Calculated properties

## lead indium oxide (Pb2In2O5) (space group Ima2)
DFT (PBE) results
mean electron effective mass: 0.47 m_e

## tin lead bromide (SnPbBr4) (space group P2/m)
rev-vdW-DF2 results
mean electron effective mass: 0.38 m_e

## barium zirconium titanium oxide (Ba2ZrTiO6) (space group Fm-3m), +1.5% uniaxial strain along [110], other dimensions held
DFT (r2SCAN) results
remark: doubtful: the result may have an error that comes from the set-up or the analysis
mean electron effective mass: 0.67 m_e

## Sn3PtS6Se2 (space group Cm), at 2 GPa
PBE+D3(BJ) results
mean electron effective mass: 0.45 m_e

## BaCdAsF (space group P4/nmm), on the lattice of BaCdSbF
DFT (PBE) results
mean electron effective mass: 0.23 m_e

## Hf4S7Se (space group P3m1), -2.25% biaxial strain in the (0001) plane, other dimensions held
r2SCAN+rVV10 results
mean electron effective mass: 0.47 m_e

## yttrium scandium aluminum nitride (YSc2AlN4) (space group P4/mmm)
DFT (PBE) results
remark: doubtful: the gap is so narrow that the bands may be inverted
mean electron effective mass: 0.20 m_e

## NaLiSb2F12 (space group R-3m), -0.8% biaxial strain in the (10-10) plane
DFT (PBE) results
mean electron effective mass: 0.98 m_e

## InGaTe2, sheet
DFT (LDA) results
remark: doubtful
mean electron effective mass: 0.12 m_e

## W2Se3Te, isolated sheet, +1.6% biaxial strain in its plane
RPBE results
mean electron effective mass: 0.33 m_e

## rubidium lithium sulfide (RbLiS) (space group P4/nmm)
RPBE results
mean electron effective mass: 0.33 m_e

## AgBiCl4 (space group C2/m)
PBE+D3(BJ) results
mean electron effective mass: 0.76 m_e

## BiSbO4 (space group Cmmm), +0.8% biaxial strain in the (001) plane
DFT (PBEsol) results
remark: doubtful
mean electron effective mass: 0.70 m_e

## ZnSiN2 (space group R-3m), +5.4% shear strain between [0001] and [11-20]
GLLB-SC results
mean electron effective mass: 0.40 m_e

## silver copper mercury iodide (AgCuHgI4) (space group P222)
DFT (PBE) results
remark: doubtful
mean electron effective mass: 0.21 m_e

## RbAu intermetallic (space group Pm-3m), on the lattice of CsAu
DFT (PBE) results
mean electron effective mass: 0.30 m_e

## MgCd2ZnO4 (space group R3m)
DFT (LDA) results
remark: doubtful: the gap is so narrow that the bands may be inverted
mean electron effective mass: 0.07 m_e

## scandium tantalum oxide (ScTaO4) (space group Cmmm)
DFT (PBE) results
remark: doubtful
mean electron effective mass: 0.85 m_e

## BN (space group P6_3/mmc), +3.6% biaxial strain in the (0001) plane, other dimensions held
DFT (r2SCAN) results
mean electron effective mass: 0.56 m_e

## zinc tin oxide (ZnSnO3) (space group R32)
PBE+D3 results
mean electron effective mass: 0.19 m_e

## In3GaSe4 (space group P3m1), +1% biaxial strain in the (0001) plane
r2SCAN+D4 results
mean electron effective mass: 0.10 m_e

## GeSi4C5 (space group R3m)
DFT (PBEsol) results
mean electron effective mass: 0.38 m_e

## scandium indium nitride (ScInN2) (space group Pmn2_1), +2.4% uniaxial strain along [001]
r2SCAN+D3(BJ) results
mean electron effective mass: 0.34 m_e

## YScAl2O6 (space group I-42m)
DFT (PBEsol) results
mean electron effective mass: 1.04 m_e

## GeSi9 (space group I-4), on the lattice of SnSi9
DFT (r2SCAN) results
remark: doubtful
mean electron effective mass: 0.27 m_e

## indium chloride (In5Cl9) (space group R-3c), +1.2% biaxial strain in the (0001) plane
DFT (PBEsol) results
mean electron effective mass: 0.58 m_e

## SnSi2O6 (space group C222)
DFT (PBEsol) results
mean electron effective mass: 0.62 m_e

## AlIn3O6 (space group R3)
WC results
mean electron effective mass: 0.18 m_e

## ScBiO3 (space group Cc)
DFT (PBEsol) results
mean electron effective mass: 0.51 m_e

## WMoSeSTe2 (space group P3m1), +1.6% uniaxial strain along [11-20]
DFT (LDA) results
remark: doubtful
mean electron effective mass: 0.88 m_e

## SiO2 (space group P6_222), -1% biaxial strain in the (11-20) plane
DFT (PBE) results
mean electron effective mass: 0.52 m_e
expt.: SiO2 (amorphous): electron mass = 0.5 m_e (film, tunnelling effective mass, thermally grown thin oxide, Fowler-Nordheim tunnelling)

## lithium aluminum oxide (LiAlO2) (space group P4_12_12), +1% biaxial strain in the (001) plane
DFT (PBEsol) results
mean electron effective mass: 0.47 m_e